First-principles data

| formula | symmetry | functional | real dielectric function ε_1(633 nm) | imaginary dielectric function ε_2(633 nm) |
|---|---|---|---|---|
| TmRh3C | Pm-3m, #221 | r2SCAN | 16 | 21 |
| Ni2PtCu2Zn2 | C2/m, #12 | r2SCAN | -8.1 | 20 |
| Zr2Rh12Si7 | P-3 | r2SCAN | -0.07 | 25 |
| La4Ni2Sn5 | C2/m, #12 | r2SCAN | 2.2 | 18 |
| La2GaSi2 | C2/m, #12 | r2SCAN | 4.4 | 19 |
| MgCu5 | R32 | r2SCAN | -15 | 9.1 |
| CaMg3Rh | P2_1/m, #11 | r2SCAN | -11 | 10 |
| VRu2Pd | P4/mmm, #123 | r2SCAN | -11 | 54 |
| LaIrCuSi2 | I-4m2, #119 | r2SCAN | 0.52 | 12 |
| MgCoSi | P4/nmm, #129 | r2SCAN | -3.0 | 16 |
| Sc2Ag4Zn5 | Fmmm | r2SCAN | -9.3 | 15 |
| PdCuAu6 | P4/mmm, #123 | r2SCAN | -7.8 | 9.9 |
| Ca3Pd2As4 | C2/m | r2SCAN | 14 | 15 |
| CaPd2Pt3 | P6/mmm, #191 | r2SCAN | -12 | 21 |
| Nb2NiSe5 | Cmcm | r2SCAN+rVV10 | 3.3 | 12 |
| Ti6MoZn5 | Cmmm, #65 | r2SCAN | 4.8 | 24 |